First-principles data

* tetragonal magnesium mercury cadmium selenide MgHg2Cd2Se5 (space group I-4m2): r²SCAN+SOC ΔSO 0.25 eV, magnitude of the valence-band spin splitting 2 meV, valence-band spin-splitting constant 0.30 eV Å, spin splitting of the conduction band 0.00 meV, SOC-induced spin-splitting parameter α (conduction band) 0.08 eV Å
* Ti2Ir (space group Cmcm): r2SCAN wavelength of the reflectance dip 420 nm, reflectivity at the dip 50 %
* CdC6O4Cl2·3H2O (space group C2/c): r²SCAN+rVV10 mass density 2.59 g/cc
* TaNbMo4 (space group Cmmm): r2SCAN elastic stiffness constant C11 386 GPa, elastic stiffness constant C12 154 GPa, elastic stiffness constant C13 207 GPa, elastic stiffness constant C22 423 GPa, elastic stiffness constant C23 153 GPa, elastic stiffness constant C33 385 GPa
* orthorhombic calcium manganese tungsten nitride Ca2MnWN4 (space group Pmn2_1): r²SCAN shifted to the HSE06 gap long-wavelength limit of the optical refractive index n∞ 2.41, clamped-ion dielectric permittivity ε(∞) 5.78, refractive index at 589 nm 2.56, long-wavelength Δn 0.118, birefringence (λ = 589 nm) 0.167, Abbe value 11
* orthorhombic intermetallic Y3Cu (space group Immm): r2SCAN Vzz at the Cu nucleus 3.19 ×10²¹ V/m², EFG asymmetry (Cu) 0.76, magnitude of the Cu quadrupole coupling constant 17.0 MHz, highest-frequency Cu NQR line 9.26 MHz
* tetragonal intermetallic Nb4CoNi (space group P4/mcc): r2SCAN PDOS(EF) of niobium 4d orbitals per eV per atom of Nb 1.04, PDOS(EF) of cobalt 3d orbitals per eV per atom of Co 0.64, PDOS(EF) of nickel 3d orbitals per eV per atom of Ni 0.48
* orthorhombic vanadium tin antimonide VSnSb (space group Fddd): r2SCAN total DOS at the Fermi energy calculated with SOC 0.55 per eV per atom
* orthorhombic bismuth gallium selenide Bi3GaSe6 (space group Cmc2_1): HSE06 theoretical energy band gap 1.42 eV
* hexagonal intermetallic Hf3Pt2CuZn3 (space group P-62m): r2SCAN ⟨V_Bader⟩(Hf) 13.6 Å³, ⟨V_Bader⟩(Pt) 23.9 Å³, ⟨V_Bader⟩(Cu) 15.7 Å³, ⟨V_Bader⟩(Zn) 15.0 Å³
* hexagonal niobium iron phosphide NbFe6P4 (space group P-6m2): r2SCAN (remark: metallic, and in good metals electrons carry most of the heat) ratio of bulk modulus to shear modulus 1.61, longitudinal acoustic velocity 6.48 km s⁻¹, transverse wave speed cT 3.78 km s⁻¹, Debye sound velocity vD 4.19 km s⁻¹, θ_Debye 549 K, κph,min 1.5 W/m-K
* hexagonal intermetallic Cu3Zn (space group P6_3/mmc): r2SCAN resistivity × MFP, worst axis 9.00 ×10⁻¹⁶ Ω m²
* orthorhombic intermetallic TiNiRuIr (space group Pmmm): r2SCAN PDOS(EF) of titanium 3d orbitals per eV per atom of Ti 0.51, PDOS(EF) of nickel 3d orbitals per eV per atom of Ni 0.47, PDOS(EF) of ruthenium 4d orbitals per eV per atom of Ru 1.13, PDOS(EF) of iridium 5d orbitals per eV per atom of Ir 0.55
* orthorhombic cesium silver barium chloride Cs2AgBaCl5 (space group Cmc2_1): r²SCAN+rVV10 shifted to the HSE06 gap long-wavelength limit of the optical refractive index n∞ 1.69, clamped-ion dielectric permittivity ε(∞) 2.84, refractive index at 589 nm 1.71, long-wavelength Δn 0.026, birefringence (λ = 589 nm) 0.030, Abbe value 42
* rhombohedral intermetallic Sc2Hf2Co3 (space group R-3m): r2SCAN magnitude of the Hf quadrupole coupling constant 1245 MHz, highest-frequency Hf NQR line 267 MHz
* orthorhombic yttrium vanadium germanide YV6Ge6 (space group Immm): r2SCAN volume 15.3 Å³ per atom